Simulation summary

Calculations on NiCu2Si (I4/mmm) with PBEsol yield a formation energy of -0.24 eV per atom.

With optB88-vdW, we obtain for hexagonal Sr<sub>2</sub>Ag<sub>8</sub>ZnHg (P-6m2, No. 187) a formation energy of -0.27 eV per atom.

Calculations on rhombohedral ordered Mg<sub>0.2</sub>Zn<sub>0.8</sub>Se (R3m, No. 160) with LDA (remark: doubtful: it includes the strain energy of another functional's geometry) yield a formation energy of -0.70 eV per atom.

Calculations on tetragonal CdSn<sub>4</sub>SeTe<sub>4</sub> (I4mm, No. 107) with r2SCAN+rVV10 yield a formation energy of -0.32 eV per atom.

Calculations on tetragonal CaAuZn<sub>2</sub>Pb (I4mm, No. 107) with r2SCAN+SOC yield a formation energy of -0.39 eV per atom.

With SOGGA11, we obtain for monoclinic InB<sub>3</sub>P<sub>2</sub>Sb<sub>2</sub> (C2, No. 5) a formation energy of 0.21 eV per atom.

With HSE06, we obtain for MoTi3N4 (Pmmm) (remark: doubtful: it includes the strain energy of another functional's geometry) a formation energy of -1.39 eV per atom.

Calculations on trigonal BaPdBiO<sub>6</sub> (P312, No. 149) with WC (remark: doubtful: it includes the strain energy of another functional's geometry) yield a formation energy of -1.11 eV per atom.

Calculations on monoclinic Sc<sub>4</sub>PAsBi<sub>2</sub> (P2/m, No. 10) with PET-OMat-S (machine-learned potential) yield a formation energy of -1.02 eV per atom.

With r2SCAN, we obtain for orthorhombic AgCuHfSe<sub>3</sub> (Cmcm, No. 63) a formation energy of -0.79 eV per atom.

Calculations on cubic BaMgIn<sub>2</sub> (Fm-3m, No. 225) with TPSS yield a formation energy of -0.29 eV per atom.

Calculations on monoclinic Al<sub>3</sub>GaTe<sub>2</sub>SeS (Cm, No. 8) with optB86b-vdW (remark: doubtful: it includes the strain energy of another functional's geometry) yield a formation energy of -0.56 eV per atom.